Simulation summary

* Ir2SbAsSe2 (space group P21): DFT (r2SCAN) average high-frequency dielectric constant 15.78, zero-frequency electronic refractive index (directional average) 3.972
* Bi₂RbNaTe₄ (space group C2): r2SCAN+D3(BJ)-ATM average high-frequency dielectric constant 8.215, zero-frequency electronic refractive index (directional average) 2.866